| formula | symmetry | functional | formation energy [eV/atom] |
|---|---|---|---|
| Br3 I3 Na2 Sn1 | No. 42 | PET-MAD-S 1.6 (machine-learned potential) | -1.11 |